First-principles data

amorphous InGaZnO4 of low density (5.53 g/cm³), In atom (bonded to 5 O; to 6 O without the defect; 2.46 Å from the defect) at interstitial H (charge -1; as H on metal; nearest metals Ga at 1.6 Å, In at 2.5 Å, In at 2.5 Å, Zn at 2.6 Å and Ga at 2.6 Å) by HSE06 on r2SCAN geometries (remark: such values missed their lab check, which had only other elements; a learned potential made the glass; usually not the lowest form at this charge) -> ¹¹⁵In nuclear quadrupole coupling constant (C_Q) -244 MHz